DFT results

Q: What does r2SCAN+rVV10 give for a freestanding HfO2 membrane with (-111) faces and 6 cation layers, derived from the monoclinic P21/c polymorph (with 2 H2O taken up on each face, doped with 2 La for Hf and 1 O vacancy per 44 Å² cell, dopants in the second cation layer) (remark: not checked against measurements; sensitive to the arrangement of H)?
A: The change in vacuum-level offset upon doping (face nearer the dopants minus far face) is -0.33 eV.